First-principles data

clean Ru(0001) surface, band of the N-C stretch of CH3 bonded to N (mixed with the N-C stretch of CH2 bonded to N and Ru; one mode per cell) at the reacting site after the step NMe2* → MeN=CH2* + H* (earlier: NMe2 is adsorbed alone), cell covering 1.0 square nanometres | PBEsol (remark: such values missed their lab check in r2SCAN+rVV10; the product may have lower forms) | harmonic wavenumber: 1106 cm-1
wurtzite GaN [P63mc], Sn on Ga's site next to interstitial N, charge 0, C1 but nearly Cs symmetry, local vibrational mode: the highest of 4 | RPBE at r2SCAN's lattice | harmonic wavenumber: 956 cm-1
(0001) surface of α-quartz SiO$_2$ bearing 9.7 geminal silanols per nm², band of the bend of OH bonded to Si (mixed with the antisymmetric Si-O stretch of OH bonded to Si; 6 modes per cell) at the reacting site before the step O-H* + HfCl4 → O-HfCl3* + HCl, cell covering 1.4 square nanometres | rev-vdW-DF2 (remark: such values missed their lab check in r2SCAN+rVV10) | harmonic wavenumber (intensity-weighted mean): 1038 cm-1
beta-silicon nitride, pair made of a silicon-on-nitrogen antisite and substitutional magnesium on the silicon site, charge -1, C1 symmetry, local vibrational mode: the 5th highest of 6, mostly of atoms other than the defect's Mg, in a phonon gap | r²SCAN (remark: its lab check passed, but had no case like this; the structure may be metastable in r2SCAN) | harmonic wavenumber: 822 cm-1